Computed values

compound & symmetry & method & V/N [Å³ per atom] \\
\hline
Mn$_{4}$SeTe$_{3}$ & P4mm, #99 & DFT (LDA) & 23.9 \\
InScGeS & P3m1, #156 & vdW-DF-cx & 24.8 \\